DFT results

[DD-PBE0 on HSE06 geometries] zincblende indium(III) phosphide [F-43m], manganese incorporated on the indium sublattice, charge -1, spin 5/2, about Td symmetry, nucleus: In with 4 P at 2.54 to 2.57 Å, 4.14 Å from the atom with the most spin, mean of 12 alike (remark: the isotropic part lacks core polarization): ¹¹⁵In isotropic hyperfine constant = 23.5 MHz, axial component of the ¹¹⁵In hyperfine tensor, (A∥ − a_iso)/2 = 0.88 MHz
[HSE06] bixbyite indium sesquioxide [Ia-3], complex of aluminum incorporated on the indium sublattice and nitrogen incorporated on the oxygen sublattice, charge +2, spin 1/2, on the In site with 6 O at a mean 2.19 Å, about C1 symmetry, nucleus: In with 5 O at 2.10 to 2.17 Å, 3.04 Å from the atom with the most spin (remark: the isotropic part lacks core polarization): ¹¹⁵In isotropic hyperfine constant = -20.9 MHz, axial component of the ¹¹⁵In hyperfine tensor, (A∥ − a_iso)/2 = 4.09 MHz
[PBEsol on HSE06 geometries] InGaZnO₄ (IGZO) [P2/m], complex of tungsten incorporated on the indium sublattice and the zinc vacancy, Ga and Zn ordered in rows, charge 0, spin 1/2, on the In site with 6 O at a mean 2.19 Å, about C1 symmetry, nucleus: In with 6 O at 2.14 to 2.24 Å, 3.34 Å from the atom with the most spin (remark: sensitive to the k-mesh; the isotropic part lacks core polarization): ¹¹⁵In isotropic hyperfine constant = 294 MHz, axial component of the ¹¹⁵In hyperfine tensor, (A∥ − a_iso)/2 = 4.47 MHz